Calculated properties

| compound | space group | system | functional | result |
|---|---|---|---|---|
| rhombohedral PbHfO3 | R-3, No. 148 | - | Meep, on r2SCAN with the gap of HSE06 | wire-grid extinction ratio (ER) at λ = 193 nm 46.8 dB; wire grid polarizer transmission (193 nm) 27 % |
| La3SnO2 | I4/mmm | - | r2SCAN+rVV10 | intermediate-to-maximum principal plasma frequency ratio 1; α_sol (flat surface) 58 %; T_vis (daylight, 10 nm thick film) 32 %; Q_LSP (−ε′/ε″) at 1064 nm 0.00; optical reflectivity at a wavelength of 1064 nm 33 %; reflectivity difference ΔR between polarisations at λ = 1064 nm 5 points |
| trigonal GeSbTe | P3m1, No. 156 | temperature: 300, bands: hse06, carriers: electrons, doping: 19 | AMSET without the carriers' screening of phonons (r2SCAN's bands fitted to HSE06's, with spin-orbit coupling) | Seebeck coefficient calculated with AMSET at room temperature and an electron concentration of 10¹⁹ cm⁻³ -186 μV K⁻¹; maximum n-type power factor along the best axis at room temperature (AMSET) 76.0 μW/(cm K²); AMSET n-type PF_best/PF_worst at room temperature and the optimal doping for the best axis 1.6 |
| trigonal CuNb2BSe2 | P3m1, No. 156 | spin-orbit: if heavy | anisotropic Eliashberg theory in r2SCAN | superconducting transition temperature from anisotropic Eliashberg theory in r2SCAN, including any correction for spin-orbit coupling 0.0 K |